* the reaction Ru(acac)2(CO)2* → Ru(acac)2(CO)* + CO* on Al-terminated RuAl(100) precovered with 1.9 acac per nm², 1.61 nm² cell, acac: acetylacetonate: RPBE//rev-vdW-DF2 difference in gas-referenced transition-state energy between the covered and clean surfaces (covered − clean) 0.82 eV
* reaction MoO2(acac)2* → MoO(acac)2* + O* on Mo(110) precovered with 4.6 NH per nm², 1.75 nm² cell, acac: acetylacetonate: RPBE//rev-vdW-DF2 (remark: the barrier may be too high, as the path starts above the reactants' lowest state; the layer rearranges into a higher form than its reference, and a lower one may exist; it binds differently on the clean surface) difference in gas-referenced transition-state energy between the covered and clean surfaces (covered − clean) 0.88 eV